DFT (r2SCAN) run on wurtzite InAs, -1.5% (0001) biaxial strain finished: strain normal to the (0001) plane = 0.808 %
DFT (r2SCAN) run on MgSc2GeO6 (P-3m1), -0.8% (0001) biaxial strain finished: strain normal to the (0001) plane = 1.580 %
DFT (r2SCAN) run on ZrN (P-62m), +2.4% (0001) biaxial strain finished: strain normal to the (0001) plane = -1.062 %
DFT (r2SCAN) run on In6NP4As (R3), -2% (0001) biaxial strain finished: strain normal to the (0001) plane = 1.134 %
hybrid DFT (HSE06) run on Mg2Zn3S4Te (R3m), +0.75% biaxial strain in the (0001) plane finished: strain normal to the (0001) plane = -0.455 %
DFT (r2SCAN) run on Ba4As2HBr (R-3m), +1.5% (0001) biaxial strain finished: strain normal to the (0001) plane = -2.685 %
r²SCAN+rVV10 run on HgGeS (P3m1), -2.4% (0001) biaxial strain finished: strain normal to the (0001) plane = 2.053 %
DFT (r2SCAN) run on AlBN2 (P3m1), +1% (0001) biaxial strain finished: strain normal to the (0001) plane = -0.349 %